DFT results

| Formula | Space group | System | Method | Theoretical electronic band gap [eV] | experiment |
|---|---|---|---|---|---|
| Cd2 Hg1 S2 Se1 | P1 | - | HSE06 | 1.36 | - |
| Cd2 Ru1 Sc2 | I4/mmm | - | HSE06 | 0.00 | - |
| fluorite-type CoSi2 | Fm-3m | +6.75% shear strain between [110] and [001] | PBEsol+DMFT | 0.00 | - |
| Hg3 K6 O1 | C2/m | - | PBEsol | 0.00 | - |
| LuZnAl | Imma | on the lattice of LaZnAl | SCAN+rVV10 | 0.00 | - |
| I1 Nb1 O6 Tl2 | R3m | - | HSE06 | 3.80 | - |
| Al4 La1 Ti2 | I4/mmm | - | HISS+SOC | 0.00 | - |
| Hf2S2SeTe | P3m1 | - | r2SCAN+D3(BJ) | 0.00 | - |
| Al5 Ga1 Sb6 | C222 | - | HSE12 | 1.75 | - |
| Al1 Cs1 Se3 | Cc | +1.6% biaxial strain in the (001) plane, other dimensions held | HSE06 | 2.84 | - |
| LaScGa2 | P4/mmm | +1% uniaxial strain along [001], other dimensions held | r2SCAN+SOC | 0.00 | - |
| silver aluminum selenide | R-3m | on the lattice of AgAlS2 | HISS | 1.91 | unstrained AgAlSe2 (chalcopyrite, I-42d): band gap = 2.55 eV |